DFT results

- C, N substituting for C in a sheet, under +1.5% of biaxial strain in its plane, 5.56% N: SCC-DFTB+LJ (tight binding) (remark: doubtful: the moment doesn't fit the electron count, so bands are partly filled on this k-mesh) calculated gap between filled and empty levels 0.000 eV